First-principles data

According to the Bethe-Salpeter equation (on r2SCAN's bands, from G0W0's gap), PrScO3 (Pnma) (remark: 4f levels left out) has a theoretical photon energy of the first bright exciton (counted from G0W0's gap) of 6.26 eV. At the the Bethe-Salpeter equation (on r2SCAN's bands, from G0W0's gap) level, SnHf₃O₈ (P2) shows a theoretical photon energy of the first bright exciton (counted from G0W0's gap) of 5.63 eV. At the the Bethe-Salpeter equation (on r2SCAN's bands, from G0W0's gap) level, KNOF₂ (Pnma) shows a theoretical photon energy of the first bright exciton (counted from G0W0's gap) of 3.58 eV. At the the Bethe-Salpeter equation (on r2SCAN's bands, from G0W0's gap) level, Zn₃Ba₂F₁₀ (C2/m) shows a theoretical photon energy of the first bright exciton (counted from G0W0's gap) of 8.71 eV. According to the Bethe-Salpeter equation (on r2SCAN's bands, from G0W0's gap), NaNdBr4 (P2/c) (remark: 4f levels left out) has a theoretical photon energy of the first bright exciton (counted from G0W0's gap) of 5.76 eV. At the the Bethe-Salpeter equation (on r2SCAN's bands, from G0W0's gap) level, SnSrGeO₅ (P1̄) (gap: G0W0) shows a theoretical photon energy of the first bright exciton (counted from G0W0's gap) of 5.20 eV. At the the Bethe-Salpeter equation (on r2SCAN's bands, from G0W0's gap) level, melilite-type MgSr₂Ge₂O₇ shows a theoretical photon energy of the first bright exciton (counted from G0W0's gap) of 5.97 eV. According to the Bethe-Salpeter equation (on r2SCAN's bands, from G0W0's gap), pseudowollastonite-type SrGeO3 (C2/c) (gap: G0W0) has a theoretical photon energy of the first bright exciton (counted from G0W0's gap) of 5.86 eV. According to the Bethe-Salpeter equation (on r2SCAN's bands, from G0W0's gap), NdNa₃Br₆ (R3̄) (gap: G0W0) (remark: 4f levels left out) has a theoretical photon energy of the first bright exciton (counted from G0W0's gap) of 5.90 eV. According to the Bethe-Salpeter equation (on r2SCAN's bands, from G0W0's gap), schiavinatoite (NbBO₄) has a theoretical photon energy of the first bright exciton (counted from G0W0's gap) of 3.87 eV. At the the Bethe-Salpeter equation (on r2SCAN's bands, from G0W0's gap) level, SmMg2H7 (P41212) (remark: 4f levels left out) shows a theoretical photon energy of the first bright exciton (counted from G0W0's gap) of 4.11 eV. According to the Bethe-Salpeter equation (on r2SCAN's bands, from G0W0's gap), Ga₃InO₆ (P1̄) has a theoretical photon energy of the first bright exciton (counted from G0W0's gap) of 4.24 eV. According to the Bethe-Salpeter equation (on r2SCAN's bands, from G0W0's gap), Li₂OHI (Pnma) has a theoretical photon energy of the first bright exciton (counted from G0W0's gap) of 6.24 eV.